Computed values

Na(110) coating on TiAl-terminated antiperovskite-structured Ti<sub>3</sub>AlC(001); r2SCAN+rVV10; separation work 1.06 J m⁻²; W<sub>adh</sub> (upper limit 2 × metal surface energy) 0.53 J m⁻²; Young's contact angle 0 degrees; interfacial distance 2.79 Å
P63/mmc Ru(10-10) on P63/mmc AuSn(10-10); r2SCAN+rVV10; ideal work of separation (W<sub>sep</sub>) 3.16 J m⁻²; shortest nearest-neighbor distance across the interface 2.71 Å; contact potential difference 0.43 eV
Pb(001) coating on Ca-terminated orthorhombic perovskite-structured CaZrO<sub>3</sub>(010); r2SCAN+rVV10 (remark: this method failed a lab check: a work of adhesion's change between two substrates); separation work 0.55 J m⁻²; W<sub>adh</sub> (upper limit 2 × metal surface energy) 0.55 J m⁻²; Young's contact angle 80 degrees
YB<sub>4</sub>(100) [P4/mbm]/RbTmS<sub>2</sub>(0001) [R-3m]; r2SCAN+rVV10 (remark: this method failed a lab check: work of separation); ideal work of separation (W<sub>sep</sub>) 0.94 J m⁻²
Be(0001) coating on FeB-structured TiSi(210); r2SCAN+rVV10 (remark: this method failed its lab check); separation work 2.63 J m⁻²; W<sub>adh</sub> (upper limit 2 × metal surface energy) 2.63 J m⁻²; Young's contact angle 71 degrees
InSe(0001) [P6<sub>3</sub>/mmc]/Sb<sub>2</sub>TeSe<sub>2</sub>(0001) [R3m]; r2SCAN+rVV10; ideal work of separation (W<sub>sep</sub>) 0.28 J m⁻²; shortest nearest-neighbor distance across the interface 3.89 Å
Cu<sub>2</sub>SnTe<sub>3</sub>(101) [Imm2]/Rb<sub>2</sub>PtC<sub>2</sub>(10-10) [P-3m1]; r2SCAN+rVV10 (remark: this method failed a lab check: work of separation); ideal work of separation (W<sub>sep</sub>) 0.40 J m⁻²
Ga<sub>2</sub>AsP(100) [P-4m2] [zincblende (110)]/ZnSiAs<sub>2</sub>(110) [I-42d]; r2SCAN+rVV10; ideal work of adhesion 1.93 J m⁻²; distance between the closest film and substrate atoms 2.29 Å; interfacial dipole -0.03 eV
I41/amd LuVO4(100) on P63/mmc MoTe2(0001); r2SCAN+rVV10; ideal work of separation (W<sub>sep</sub>) 0.38 J m⁻²; shortest nearest-neighbor distance across the interface 3.13 Å; interfacial dipole 0.22 eV
Co(0001) coating on rock salt-structured LiF(001); r2SCAN+rVV10 (remark: this method failed a lab check: a work of adhesion's change between two substrates); separation work 0.39 J m⁻²; W<sub>adh</sub> (upper limit 2 × metal surface energy) 0.39 J m⁻²; Young's contact angle 148 degrees
CsPbBr<sub>3</sub>(100) [Pm-3m]/YF<sub>3</sub>(010) [Pnma]; r2SCAN+rVV10; ideal work of separation (W<sub>sep</sub>) 0.29 J m⁻²; shortest nearest-neighbor distance across the interface 2.52 Å; interfacial dipole -0.45 eV
Sn(100) [I4<sub>1</sub>/amd]/Hf(10-11) [P6<sub>3</sub>/mmc]; r2SCAN+rVV10; ideal work of separation (W<sub>sep</sub>) 3.09 J m⁻²; shortest nearest-neighbor distance across the interface 2.98 Å; contact potential difference 0.15 eV
TaSb<sub>2</sub>(10-1) [C2/m]/Sr<sub>4</sub>As<sub>2</sub>O(001) [I4/mmm]; r2SCAN+rVV10 (remark: this method failed a lab check: work of separation); ideal work of separation (W<sub>sep</sub>) 0.84 J m⁻²
YNiSb(110) [F-43m]/GaSb(110) [F-43m]; r2SCAN+rVV10; ideal work of separation (W<sub>sep</sub>) 1.89 J m⁻²; shortest nearest-neighbor distance across the interface 2.62 Å; interfacial dipole -0.47 eV
Zr(0001) coating on C40-structured NbSi<sub>2</sub>(0001); r2SCAN+rVV10 (remark: this method failed its lab check); separation work 4.27 J m⁻²; W<sub>adh</sub> (upper limit 2 × metal surface energy) 3.90 J m⁻²; Young's contact angle 0 degrees
Nb<sub>3</sub>B<sub>4</sub>(001) [Immm]/ThIr<sub>5</sub>(10-10) [P6/mmm]; r2SCAN+rVV10; ideal work of separation (W<sub>sep</sub>) 4.90 J m⁻²; shortest nearest-neighbor distance across the interface 2.32 Å; contact potential difference -1.28 eV
PtSi(011) [Pnma]/Au(111) [Fm-3m]; r2SCAN+rVV10; ideal work of separation (W<sub>sep</sub>) 2.32 J m⁻²; shortest nearest-neighbor distance across the interface 2.38 Å; contact potential difference -0.13 eV
Ni(111) on CaO(110) (rock salt structure); r2SCAN+rVV10 (remark: this method failed a lab check: a work of adhesion's change between two substrates); separation work 1.67 J m⁻²; W<sub>adh</sub> (upper limit 2 × metal surface energy) 1.67 J m⁻²; Young's contact angle 109 degrees; vs experiment: Ni on CaO: work of adhesion 0.697 J/m² (liquid metal, sessile drop)
Ba<sub>2</sub>SnO<sub>4</sub>(001) [I4/mmm]/ZnTe(110) [F-43m]; r2SCAN+rVV10; ideal work of separation (W<sub>sep</sub>) 0.49 J m⁻²; shortest nearest-neighbor distance across the interface 1.86 Å; interfacial dipole -2.92 eV
Pt(100) [Fm-3m]/NdTe(100) [Fm-3m]; r2SCAN+rVV10; ideal work of separation (W<sub>sep</sub>) 3.10 J m⁻²; shortest nearest-neighbor distance across the interface 2.60 Å; contact potential difference 2.74 eV
TaN(100) [Fm-3m]/Rh<sub>2</sub>P(100) [Fm-3m]; r2SCAN+rVV10; ideal work of separation (W<sub>sep</sub>) 3.74 J m⁻²; shortest nearest-neighbor distance across the interface 2.31 Å; contact potential difference -1.53 eV
Pd(001) on OsO2(110) (rutile structure); r2SCAN+rVV10; separation work 2.11 J m⁻²; W<sub>adh</sub> (upper limit 2 × metal surface energy) 2.11 J m⁻²; Young's contact angle 90 degrees; interfacial distance 1.53 Å
AlInAs<sub>2</sub>(112) [P-4m2] [zincblende (110)]/LaYO<sub>3</sub>(100) [Pnma]; r2SCAN+rVV10; ideal work of separation (W<sub>sep</sub>) 1.65 J m⁻²; shortest nearest-neighbor distance across the interface 1.76 Å; interfacial dipole 1.36 eV
Ge(111) [Fd-3m]/Y<sub>2</sub>SiO<sub>5</sub>(10-1) [C2/c]; r2SCAN+rVV10; ideal work of separation (W<sub>sep</sub>) 1.05 J m⁻²; shortest nearest-neighbor distance across the interface 1.89 Å; interfacial dipole 1.12 eV